Computed values

PBE run on CsO6Sn2Y (I-42m, tetragonal) finished: average electron effective mass = 0.22 mₑ
TPSS run on HfTiO4 (I41md), +0.75% biaxial strain in the (001) plane finished: average electron effective mass = 1.35 mₑ
rev-vdW-DF2 run on ordered Hf0.25Zr0.75S2 (I-42m, tetragonal) finished: average electron effective mass = 0.28 mₑ
LDA run on BaPt2S3 (P41212) finished: average electron effective mass = 0.98 mₑ
r2SCAN run on GeO8Si2Sn (C2, monoclinic) finished: average electron effective mass = 0.59 mₑ
AM05 run on GaN3Y2 (P3m1, trigonal) finished: average electron effective mass = 0.29 mₑ
r2SCAN run on clausthalite (PbSe), (001) plane strained biaxially by +1.6% finished: average electron effective mass = 0.16 mₑ; vs experiment: unstrained PbSe (NaCl type, Fm-3m): electron mass 0.3 m_e (300 K, density-of-states)
PBEsol run on Al2As3Ga2P (R3m, rhombohedral) (remark: doubtful) finished: average electron effective mass = 0.08 mₑ
r2SCAN run on Sc2YAlO6 (R3) finished: average electron effective mass = 3.76 mₑ
vdW-DF-cx run on Br6CsPb2Rb (P4/mmm, tetragonal) finished: average electron effective mass = 0.22 mₑ
PBE run on Mo3S5Te, sheet, +1% biaxial strain in its plane finished: average electron effective mass = 0.47 mₑ
optB88-vdW run on O4ScTa (P21/c, monoclinic), (001)-plane biaxial strain: -3.6%, cell clamped out of plane finished: average electron effective mass = 1.62 mₑ